With r2SCAN+rVV10, we obtain for intermetallic Ti₆CoCu₅(010) surface (Cmm2) (6.5 Å thin film) a work function of 4.34 eV.

Calculations on intermetallic ScAuZnIn(110) surface (F4̄3m) (9.4 Å thin film) with r2SCAN+SOC yield a work function of 4.27 eV.

Calculations on a film with its surfaces parallel to the (101) planes of intermetallic Cu₂Al₅ (thickness t ≈ 8 Å) with r2SCAN yield a work function of 4.08 eV.

With HSE06, we obtain for the (001) surface of Pt6Ni5P (Immm) (11.5 Å film) (remark: doubtful) a work function of 4.92 eV.

With HSE06, we obtain for the (11-20) surface of TiNb3C3 (R3m) (7.7 Å film) a work function of 3.42 eV.

With HSE06, we obtain for the (100) surface of manganese iron silicide MnFeSi₂ (P2₁) (8.9 Å thin film) (remark: doubtful) a work function of 4.29 eV.

Calculations on La₆PS₅(010) surface (C2/m) (12.4 Å thin film) with r2SCAN yield a work function of 2.05 eV.

With HSE06, we obtain for intermetallic TiPd₂Au₄(100) surface (C2/m) (13.5 Å thin film) a work function of 4.68 eV.